{"compound": "zinc-blende BP", "space_group": "F-43m", "system": "F on P's site, neutral, F relaxed off the site, 1e20 defects/cm³", "method": "HSE06 (partly with r2SCAN force constants) + T-matrix and Boltzmann transport", "remark": "the same calculation in r2SCAN missed its lab check; from a small supercell, whose images affect the defect strongly", "lattice thermal conductivity at 300 K (with only the defect's mass change) [W/(m K)]": 454, "lattice thermal conductivity at 300 K (with only the defect's force-constant change) [W/(m K)]": 137}
{"compound": "non-crystalline In–Ga–Zn oxide with [In]:[Ga]:[Zn] = 3:2:1", "system": "In atom (neighbours O at 2.05, 2.07, 2.11, 2.18, 2.58 and 2.58 Å; nearest metal In at 3.32 Å; 3.31 Å from the defect) at interstitial H (charge 0; as H on metal; nearest metals Zn at 1.7 Å, Zn at 2.3 Å, Ga at 2.9 Å, Ga at 3.2 Å and Ga at 3.3 Å)", "method": "HSE06 on r2SCAN geometries", "remark": "a learned potential made the glass; the structure isn't a minimum in HSE06; this method's Ga and In couplings were 30 to 70% too small in two measured radicals; the isotropic part lacks core polarization; this form is never the stable one in HSE06", "isotropic ¹¹⁵In hyperfine coupling [MHz]": -21.9, "principal ¹¹⁵In hyperfine value (smallest in size) [MHz]": -21.5, "principal ¹¹⁵In hyperfine value (middle in size) [MHz]": -21.7, "principal ¹¹⁵In hyperfine value (largest in size) [MHz]": -22.6}
{"compound": "gas-phase abstraction Ni(tmeda)Cl2 + OH → Ni(CH3N(CH3)CH2CHN(CH3)CH3)Cl2 + H2O", "system": "tmeda: tetramethylethylenediamine", "method": "ωB97M-V//ωB97X-D3(BJ)", "remark": "this method missed its lab check on transition metals' reaction enthalpies; spin-contaminated", "reaction enthalpy at 298 K [kJ/mol]": -114.5, "Gibbs energy of reaction at 100 °C and 1 bar [kJ/mol]": -122.9, "Gibbs energy of reaction at 200 °C and 1 bar [kJ/mol]": -124.8, "Gibbs energy of reaction at 300 °C and 1 bar [kJ/mol]": -126.6, "Gibbs energy of reaction at 400 °C and 1 bar [kJ/mol]": -128.3}
{"compound": "amorphous SiO2 surface with an OH density of 4.1 nm⁻²", "system": "reaction Hacac → acac* + H* (by O-H scission, opening one of the surface's Si-O bonds; Hacac = acetylacetone (enol)), 1.45 nm² periodic slab model", "method": "rev-vdW-DF2//r2SCAN+rVV10", "remark": "not checked against measurements; one patch of a glass that a learned potential made; the slab has a lower form", "reaction energy (from the separated reactants to the adsorbed products) [eV]": -0.66}
{"compound": "Ru", "space_group": "P63/mmc", "system": "(10-15) surface, outer planes as cut: Ru/Ru/Ru/Ru at depths of 0.0/0.7/0.8/1.5 Å", "observed": "Ru (hcp, P63/mmc): work function = 4.8 eV (polycrystal)", "method": "optB88-vdW//rev-vdW-DF2", "remark": "not checked against measurements", "work function [eV]": 4.89}
{"compound": "reaction star-C4* → CCC* + C* on Ru/Si-terminated CsCl-type RuSi(110)", "system": "star-C4: three bare carbon atoms around a fourth", "method": "rev-vdW-DF2", "C-C distance in the transition state (breaking bond) [Å]": 2.22, "magnitude of the transition state's imaginary frequency (rigid slab) [cm-1]": 416, "net Bader charge on the adsorbate in the transition state [e]": -3.60, "zero-point correction to the forward barrier [eV]": -0.08}
{"compound": "Nb4F20(s)", "system": "molecular crystal, sp. gr. C2/m, Z(primitive) = 1", "method": "PBE0-D4//rev-vdW-DF2", "remark": "the same calculation in rev-vdW-DF2 missed its lab check on differences between like compounds; melting and decomposition are ignored", "log10 of the vapor pressure in Pa (-25 °C)": 0.5, "log10 of the vapor pressure in Pa (25 °C)": 3.8, "log10 of the vapor pressure in Pa (75 °C)": 6.2, "sublimation temperature at a vapor pressure of 1 Torr [K]": 270}
{"compound": "V_Ru on the Al/Ru-terminated (110) surface of CsCl-type RuAl", "system": "surface reconstruction not considered", "method": "RPBE", "remark": "not checked against measurements; uses lower magnetic states in which it wasn't relaxed", "effective formation energy (against the bulk, stoichiometric crystal at 300 °C) [eV]": 0.44}
{"compound": "gas-phase dissociative ionization e⁻ + GeMe(vinyl) → Ge(vinyl) + CH3⁺ + 2 e⁻", "method": "CCSD(T)//ωB97X-D3(BJ)", "remark": "not checked against measurements", "thermochemical threshold energy at 0 K [eV]": 12.59}
{"compound": "the gas-phase dissociative ionization e⁻ + SeO2F2 → SeOF2 + O⁺ + 2 e⁻", "method": "B2GP-PLYP-D3(BJ)//ωB97X-D3(BJ)", "remark": "not checked against measurements", "thermochemical threshold energy at 0 K [eV]": 15.69}
{"compound": "ordered Hf0.5Zr0.5O2", "space_group": "P2_1", "system": "phosphorus at the oxygen position, ordered alloy, lattice site 2a, coordination shell Zr ×2, Hf ×1, O ×1 at avg. 2.21 Å", "method": "r2SCAN", "distance from the P atom to its nearest neighbour, Zr (charge -1) [Å]": 2.36, "displacement of the P atom from the lattice site (charge -1) [Å]": 0.58}
{"compound": "gaseous Ti(C5Me5)⁻", "system": "triplet, anion of: (pentamethylcyclopentadienyl)titanium", "method": "ωB97M-V//ωB97X-D3(BJ)", "remark": "a ground state's spin is unsure", "electronic energy of the quintet relative to the triplet [eV]": 0.52}
{"compound": "amorphous SiOCN containing 11 atomic percent hydrogen (modeled as Si40O40N18C10H14)", "system": "one CO2 molecule, static geometry at the minimum-energy site of one simulation cell, centre 2.66 Å from the closest atom of the guest-free glass, closest contact O···H = 2.09 Å", "method": "r2SCAN+rVV10", "remark": "the glass is a bond-switching model; for the intact gas, which may also react with the glass", "Bader charge of the molecule [e]": -0.01, "longest bond length in the molecule [Å]": 1.171, "largest displacement of an atom of the glass [Å]": 0.07, "strain energy of the glass [eV]": 0.02}
{"compound": "zinc-blende GaP", "space_group": "F-43m", "system": "Au on Ga's site, net spin 3 μB at charge +1 and 2 μB at charge 0", "method": "HISS", "remark": "the spin is unsure; such values missed their lab check", "vertical emission energy if radiative (electron capture at charge +1) [eV]": 2.20, "vertical photoionization energy (hole release from charge +1) [eV]": 0.34}
{"compound": "non-crystalline In–Ga–Zn oxide with [In]:[Ga]:[Zn] = 1:1:2", "system": "In atom (bonded to 6 O at 2.12 to 2.27 Å), no defects, quench #5", "method": "r2SCAN with semicore states", "remark": "such values missed their lab check, which had only other elements; a learned potential made the glass; the sign means little, as η is near 1", "quadrupole coupling C_Q of ¹¹⁵In [MHz]": -217}
{"compound": "Co", "space_group": "P6_3/mmc", "system": "carbon atoms inserted at random interstitial positions, concentration of 3.1 per 100 lattice sites, magnetic moments initialized parallel", "method": "PBEsol", "density of states at the Fermi level [states/(eV atom)]": 0.85}
{"compound": "gaseous CaBr", "system": "name: calcium monobromide", "method": "ωB97X-D3(BJ)", "Ca-Br distance [Å]": 2.569}
{"compound": "hydroxylated α-Al2O3(0001), with 15.3 bridging OH per nm²", "system": "band of the antisymmetric Mo-F stretch of F bonded to Mo (the lower in wavenumber of 2 such; 2 modes per cell) at the reacting site after the step O-MoF5* + H2O → O-MoF4(OH)* + HF (earlier: MoF6 binds at O-H and loses F as HF), 1.4 nm² cell", "method": "rev-vdW-DF2", "remark": "not checked against measurements; the product may have lower forms; less sure, as it couples to atoms that were held", "infrared intensity (per cell, field normal to the surface) [km/mol]": 37}
{"compound": "net reaction Ti(C6H6)2(g) + Si2H6(g) = TiSi2(s) + 2C6H6(g) + 3H2(g)", "method": "ωB97M(2) with measured sublimation enthalpies and rev-vdW-DF2's formation energy of the solid", "remark": "the same calculation in ωB97M-V missed its lab check", "reaction enthalpy at 298 K [eV]": -2.28}
{"compound": "aqueous [Y(NH2OH)(H2O)7]³⁺", "system": "square antiprismatic, singlet, ligand bound by 1 O on N, protonated at amine N; ligand, in any protonation state: hydroxylamine", "method": "ωB97M-V/SMD//B3LYP-D4 with no outer waters", "intrinsic atomic orbital charge on Y [e]": 1.47, "intrinsic atomic orbital charge on the NH2OH ligand [e]": 0.28, "mean intrinsic atomic orbital charge per water ligand [e]": 0.18, "intrinsic atomic orbital charge on the most positive H [e]": 0.435}
{"compound": "Rh", "space_group": "Fm-3m", "system": "kink in the A step (close-packed, with a square microfacet) on the (111) surface, unreconstructed, from the vicinal (9 7 13) surface with kinks 6.7 Å apart and terraces 8.9 Å wide", "method": "r2SCAN+rVV10 on rescaled PBEsol geometries", "remark": "this method missed its lab check", "kink formation energy [meV]": 212, "mean distance between thermal kinks (estimated at 25 °C for independent kinks) [nm]": 500, "mean distance between thermal kinks (estimated at 200 °C for independent kinks) [nm]": 24, "mean distance between thermal kinks (estimated at 400 °C for independent kinks) [nm]": 5.4}
{"compound": "a-Si3N4 surface bearing 4.3 NH2 groups and 4.3 NH groups per nm²", "system": "TiBr4 adsorbed, 1.16 nm² periodic slab model", "method": "rev-vdW-DF2//r2SCAN+rVV10", "remark": "not checked against measurements; includes a surface proton's move; one patch of a glass that a learned potential made; the slab has a lower form", "molecular adsorption energy (negative if bound) [eV]": -1.56}
{"compound": "4-atom Cu cluster on hydroxylated monoclinic HfO2(-111), with 2.3 terminal OH and 2.3 bridging OH per nm²", "system": "unreacted with the surface", "method": "rev-vdW-DF2", "remark": "the same calculation in r2SCAN+rVV10 missed its lab check", "energy of the heaped or upright form less the flat-lying form [eV]": 0.72}
{"compound": "amorphous SiBCN containing 8 atomic percent hydrogen (modeled as Si28B24N54C8H10)", "system": "reaction B-N + H2 → B-H + H-N of one molecule with one B-N bond, at one 1.44 Å bond picked for a low product, with the attacked B bonded to 2 N and 1 C, and the leaving N to 1 H and 2 B at angles of 104° and 114° to the bond", "method": "PBE0-D3(BJ) on r2SCAN+rVV10 geometries", "remark": "not checked against measurements; the glass is a bond-switching model; this glass's gap and easiest reactions may be those of defects", "energy of the molecule beside the bond before it reacts (relative to the free gas and the empty glass) [eV]": 0.00}